DFT results

Task: estimate the rev-vdW-DF2 result for Ir(CH2CHCH2) adsorbed on Si-terminated IrSi(011) (axes b < a < c) precovered with 15.3 Si per nm² (1.57 nm² cell) (remark: the surface itself rearranges; an adsorbed state may be short-lived; the layer is metastable).
Answer: shortest bond from adsorbate Ir to surface Si 2.42 Å, shortest bond from adsorbate Ir to surface Ir 2.93 Å, shortest bond from adsorbate C to surface Si 1.92 Å, longest C-H bond length within the adsorbate 1.10 Å, longest Ir-C bond length within the adsorbate 2.40 Å and longest C-C bond length within the adsorbate 1.50 Å